Computed values

Crystal & Symmetry & Theory & Result \\
\hline
TlAgS & P21/m & optB86b-vdW & crystal density 7.63 g/cm3; energy above the convex hull of competing phases 34 meV per atom \\
Sr3CaMnO5 & C2/m & r²SCAN+U & crystal density 4.78 g/cm3 \\
tetragonal CsLiMnTe₂ & I4̄m2 & r²SCAN+rVV10 & crystal density 4.71 g/cm3; cohesive energy per atom 3.27 eV/atom \\
tetragonal Ca₅Sb₃ & I4/mcm & DFT (PBE) & crystal density 3.73 g/cm3; energy above the convex hull of competing phases 51 meV per atom; cohesive energy per atom 3.15 eV/atom; electronic density of states at the Fermi level N(E_F) 0.07 per eV per atom \\
rhombohedral CoCrO₃ & R3c & r²SCAN+U & crystal density 5.77 g/cm3; energy above the convex hull of competing phases 71 meV per atom \\
rhombohedral Ra₂LaBiO₆ & R3 & r2SCAN meta-GGA & crystal density 7.93 g/cm3; energy above the convex hull of competing phases 158 meV per atom; cohesive energy per atom 4.99 eV/atom \\
cubic TiRu₂Zn & Fm3̄m & DFT (PBEsol) & crystal density 9.60 g/cm3; electronic density of states at the Fermi level N(E_F) 1.49 per eV per atom \\
triclinic CsScHfO₄ & P1̄ & r2SCAN meta-GGA & crystal density 5.57 g/cm3; energy above the convex hull of competing phases -7 meV per atom; cohesive energy per atom 6.56 eV/atom \\